Calculated properties

Calculations on the band of the symmetric Si-Cl stretch of Cl bonded to Si (mixed with the Ge-Si stretch of Si bonded to three Cl and Ge; one mode per cell) at the reacting site after the step SiCl2(g) + Cl* → SiCl3* (at a surface Ge atom next to Ge) on Cl-covered Si(001)-2×1 (2.4 nm² cell) with r²SCAN+rVV10 (remark: not checked against measurements; the product may have lower forms) yield an infrared intensity (per cell, field normal to the surface) of 20 km/mol.